First-principles data

1. orthorhombic nickel germanide in Pnma, #62, MnP-type, b < a < c, (101)[010] shear, all other stress components relaxed: PBEsol true shear stress at a shear strain of 11.4% 7.81 GPa, true shear stress at a shear strain of 11.8% 7.45 GPa, true shear stress at a shear strain of 12.2% 7.49 GPa, true shear stress at a shear strain of 14% 7.41 GPa
2. tetragonal iridium oxide in P4_2/mnm, #136, rutile-type structure, shear on (001) along [010], other stresses relaxed: r²SCAN (remark: run without spin, though a magnetic state lies lower at the highest stress) true shear stress at a shear strain of 36.8% 36.2 GPa, true shear stress at a shear strain of 38.5% 30.3 GPa
3. hexagonal zirconium in P6_3/mmc, #194, fully relaxed (0001)[1-100] shear deformation: PBEsol true shear stress at a shear strain of 1.4% 0.31 GPa, true shear stress at a shear strain of 3.5% 0.77 GPa, true shear stress at a shear strain of 7% 1.54 GPa, true shear stress at a shear strain of 10.5% 2.15 GPa, true shear stress at a shear strain of 14% 2.49 GPa, true shear stress at a shear strain of 16.1% 2.55 GPa
4. gallium arsenide in F-43m, #216, ordered Cd-for-Ga substitution (1 per 8 Ga sites), charge-neutral Ga7CdAs8 cell with F-43m symmetry, sheared on the (111) plane in the [11-2] direction, remaining stresses relaxed to zero: PBEsol true shear stress at a shear strain of 1.4% 0.31 GPa, true shear stress at a shear strain of 3.5% 0.77 GPa, true shear stress at a shear strain of 7% 1.52 GPa, true shear stress at a shear strain of 10.5% 2.23 GPa, true shear stress at a shear strain of 14% 2.86 GPa, true shear stress at a shear strain of 17.5% 3.40 GPa
5. hexagonal tungsten carbide in P-6m2, #187, WC-type, (0001)[2-1-10] shear, other stress components relaxed: PBEsol true shear stress at a shear strain of 1.4% 4.49 GPa, true shear stress at a shear strain of 3.5% 11.1 GPa, true shear stress at a shear strain of 7% 21.6 GPa, true shear stress at a shear strain of 10.5% 30.9 GPa, true shear stress at a shear strain of 14% 38.3 GPa